DFT results

Crystal; Case; Functional; Remark; Result
amorphous InGaZnO_x (In/Ga/Zn molar ratio 2/1/2); "O atom (bonded to 2 In and 1 Ga; 3.53 Å from the defect) at an O vacancy (charge +2; the missing O was bonded to 1 In and 3 Zn; nearest metals Zn at 1.9 Å, Zn at 2.4 Å, Zn at 2.4 Å, In at 2.6 Å and Zn at 3.1 Å)"; LAK on r2SCAN geometries; "such values missed their lab check; a learned potential made the glass"; ¹⁷O NMR quadrupolar coupling parameter C_Q 4.76 MHz
amorphous In-Ga-Zn oxide (In:Ga:Zn = 1:3:2); "O atom (bonded to 1 In, 1 Ga and 1 Zn; 3.45 Å from the defect) at an O vacancy holding one H (charge +1; as H on metal; the missing O was bonded to 2 In and 1 Ga; nearest metals In at 1.9 Å, In at 2.1 Å, Ga at 2.8 Å, Zn at 3.3 Å and Ga at 3.4 Å)"; r2SCAN; "such values missed their lab check; a learned potential made the glass"; "¹⁷O NMR quadrupolar coupling parameter C_Q 4.22 MHz; asymmetry parameter of the nuclear quadrupole interaction 0.77"
In-Ga-O in the amorphous phase (In:Ga at. ratio 1:5); O atom (bonded to 3 Ga at 1.82 to 2.02 Å), non-defective cell, melt-quench realization 4; LAK on r2SCAN geometries; "such values missed their lab check; a learned potential made the glass"; ¹⁷O NMR quadrupolar coupling parameter C_Q 3.98 MHz
amorphous InGaZnO_x (In/Ga/Zn molar ratio 2/3/1); O atom (bonded to 1 In and 2 Ga at 1.88 to 2.08 Å), non-defective cell, melt-quench realization 4; LAK on r2SCAN geometries; "such values missed their lab check; a learned potential made the glass"; ¹⁷O NMR quadrupolar coupling parameter C_Q 4.68 MHz